First-principles data

Compound & Space group & Theory & Calculated density [g/cm³] & Energy above the convex hull of competing phases [meV atom⁻¹] & Cohesion energy [eV atom⁻¹] & DOS at E$_{F}$ [per eV per atom] \\
\hline
cubic CoSb$_{2}$Zr$_{2}$ & No. 216 & r2SCAN meta-GGA & 7.51 & 119 & 4.91 & 0.51 \\
rhombohedral Hf$_{4}$N$_{3}$O$_{2}$ & No. 166 & r2SCAN meta-GGA & 12.18 & 155 & 7.45 & 0.29 \\